Computed values

r2SCAN meta-GGA run on vacancy-ordered double perovskite potassium hexachlorotitanate, Cu(i) (q = 0), periodic cell with 36 atoms finished: largest shift of a host atom = 0.077 Å
HSE06 hybrid DFT run on F1 H4 K5(100) surface [Immm], 7.8 Å slab finished: surface energy = 0.32 J/m²
r2SCAN meta-GGA run on O4 Ta1 Ti1 [P2/c] finished: shortest distance between two atoms = 1.901 Å
TM run on C2 Ta1 V1 [P3] finished: density of states within about 0.4 eV of the Fermi level = 0.475 states/eV per atom
r2SCAN+rVV10 run on Cr1 Ir1 Ti2 [P4/mmm], Pt(Ir), 1 of 8 replaced (remark: doubtful: the cells may be in different spin or electronic states, so their differences needn't come from the stated change) finished: substitution energy = -0.94 eV
MVS run on Au1 Cu1 Hf1 Zn1(110) surface [F-43m], 8.9 Å slab finished: work function = 4.35 eV
DFT (PBEsol) run on Au1 Ba1 O2 [R-3m] (remark: doubtful: two programs disagree under PBEsol) finished: energy of formation = -1.44 eV per atom
DFT (PBEsol) run on Al1 Hf8 [I4/mmm] finished: bulk modulus = 112 GPa
r2SCAN meta-GGA run on Bi4 In8 S3 Se1 [C222] finished: mean distance from S to its 6 nearest neighbours = 2.919 Å
GW (G0W0@r2SCAN) run on Pb2 Se3 Sn2 Te1 [Cm] finished: computed band gap = 0.79 eV
rVV10 run on Bi4Sb2Se4Te5 [Cm], sheet, 1 layer (remark: doubtful) finished: ionization potential = 5.45 eV
DFT (PBEsol) run on Cr1 Pd1 Pt1 Rh1 [P4mm], vanadium at the chromium position, 1 of 8 replaced finished: density of states within about 0.4 eV of the Fermi level = 0.963 states/eV per atom, spin polarisation near the Fermi level = 0.80 %, net spin moment of the cell = 1.64 μB, largest spin moment on one atom = 1.645 μB